First-principles data

LaAuSi (P$\bar{6}$m2) / r²SCAN / formation energy -0.93 eV per atom